## Ca$_2$O$_4$Ti (space group Pnma, #62), holes
HSE06 with spin–orbit coupling results
Seebeck coefficient at 300 K (doping 1e+18 per cm³): 688 μV/K
Seebeck coefficient at 300 K (doping 1e+19 per cm³): 489 μV/K
Seebeck coefficient at 300 K (doping 1e+20 per cm³): 291 μV/K
Seebeck coefficient at 300 K (doping 1e+21 per cm³): 100 μV/K